DFT results

low-cristobalite SiO₂ (101) facet terminated by single silanols at 4.9/nm², O atom (in a molecule with no bond to the surface; bonded to H and C; accepting 2 H bonds from O, donating an H bond to O) of intact adsorbed MeOH, coverage 0.61 per nm²
functional: r2SCAN ΔSCF on r2SCAN+rVV10 geometries
remark: its lab check passed, but had no case like this
O 1s binding energy (referenced to the vacuum level of the adsorbate-free surface, calibrated to one measured line): 539.13 eV
O 1s binding energy shift relative to the substrate peak: 1.15 eV
initial-state contribution to the O 1s core-level shift relative to the substrate peak: 0.68 eV
screening component of the substrate-referenced oxygen 1s binding-energy shift: 0.47 eV

hydroxyl-covered monoclinic HfO₂(1̄11) with OH densities of 2.3 nm⁻² (terminal) and 2.3 nm⁻² (bridging), surface O atom (bonded to 2 Hf, and to C of the adsorbate; 0.5 Å below the adsorbate-free surface's top heavy atom) beside intact adsorbed hexafluoroacetylacetone (enol), coverage 0.76 per nm²
functional: HSE06 ΔSCF on r2SCAN+rVV10 geometries
remark: its lab check passed, but had no case like this; at best metastable, as a reacted form is lower; a bond of the surface opens
O 1s binding energy (referenced to the vacuum level of the adsorbate-free surface, calibrated to one measured line): 537.07 eV
O 1s binding energy shift relative to the substrate peak: 1.87 eV

hydroxylated α-Al₂O₃ (0001) facet with bridge-bonded OH at a surface concentration of 15.3/nm², O atom (bonded to O of the surface; accepting 2 H bonds from O) of adsorbed atomic O, coverage 0.73 per nm²
functional: PBEsol ΔSCF on r2SCAN+rVV10 geometries
remark: less sure, as electrons probably drifted into a level that the hole pulls down
O 1s binding energy (referenced to the vacuum level of the adsorbate-free surface, calibrated to one measured line): 535.08 eV
O 1s binding energy shift relative to the substrate peak: 0.74 eV